DFT results

| formula | symmetry | case | theory | remark | result |
|---|---|---|---|---|---|
| Sr3O2Se | P-3m1 | - | AM05 | - | hole effective mass m_h* harmonically averaged over directions 0.604 m0 |
| ordered AlSe₀.₅S₀.₅ | Pmn2₁, orthorhombic | - | WC | - | hole effective mass m_h* harmonically averaged over directions 0.971 m0 |
| wurtzite AlP | P63mc | on the lattice of GaP | r²SCAN+D3(BJ) | - | hole effective mass m_h* harmonically averaged over directions 0.452 m0 |
| Ti₂PbSrO₆ | P4/mmm, tetragonal | - | GGA-PBEsol | doubtful | hole effective mass m_h* harmonically averaged over directions 1.389 m0 |
| Bi₂BrICl₄ | - | two-dimensional crystal, in-plane strain: +1.5%, biaxial | GGA-PBE | - | hole effective mass m_h* harmonically averaged over directions 3.126 m0 |
| InSc₂N₃ | P-3m1, trigonal | uniaxially strained by +2% along [0001] | DFT-LDA | - | hole effective mass m_h* harmonically averaged over directions 0.398 m0; E(ε) − E(0) 4.789 meV per atom; axial stress under uniaxial loading (tensile positive) 7.215 GPa |
| ordered ZnS₀.₅Te₀.₅ | P3m1, trigonal | - | GGA-PBEsol | doubtful: the gap is so narrow that the bands may be inverted | hole effective mass m_h* harmonically averaged over directions 0.217 m0 |
| Cu₇InO₄ | C2/m, monoclinic | - | GGA-PBEsol | doubtful: the gap is so narrow that the bands may be inverted | hole effective mass m_h* harmonically averaged over directions 1.388 m0 |
| ordered Ge₀.₅Si₀.₅O₂ | Fmmm, orthorhombic | P = 12 GPa | GLLB-SC | doubtful | hole effective mass m_h* harmonically averaged over directions 2.598 m0 |
| La2LuAl3O9 | P-3m1 | - | r²SCAN | - | hole effective mass m_h* harmonically averaged over directions 0.856 m0 |
| HfGeO₄ | Cmmm, orthorhombic | - | TASK | - | hole effective mass m_h* harmonically averaged over directions 1.732 m0 |
| TaPbSbO₆ | F-43m, cubic | - | GGA-PBE | doubtful | hole effective mass m_h* harmonically averaged over directions 1.655 m0 |
| HfZrPb₂O₆ | Fm-3m, cubic | using the Pb₂ZrTiO₆ cell parameters | GGA-PBE | - | hole effective mass m_h* harmonically averaged over directions 0.451 m0 |
| ordered Zr₀.₂₅Hf₀.₇₅O₂ | P2/m, monoclinic | using the ZrTi₃O₈ cell parameters | GGA-PBE | doubtful | hole effective mass m_h* harmonically averaged over directions 4.297 m0 |
| PbSiN₂ | P3m1, trigonal | +1% (0001) biaxial strain, out-of-plane dimension fixed | PBE+D3(BJ) | - | hole effective mass m_h* harmonically averaged over directions 0.463 m0; E(ε) − E(0) 3.010 meV per atom; avg. in-plane stress (+ = tension) 3.265 GPa |
| ordered Sn₀.₅Si₀.₅C | R3m, rhombohedral | - | GGA-PBEsol | - | hole effective mass m_h* harmonically averaged over directions 0.402 m0; G_VRH 117.1 GPa; E_Hill 285.5 GPa; single-crystal elastic constant C11 342.2 GPa; single-crystal elastic constant C12 88.41 GPa |